Computed values

Ga2AlP3 (Imm2) was studied in DFT (PBE), where its shear modulus (Hill average) equals 49.67 GPa and its Young's modulus (Hill average) equals 123.2 GPa.
Within PET-OMat-S (machine-learned potential), Al7 Si1 (P4/mmm) is found to have a formation energy of 0.04 eV/atom.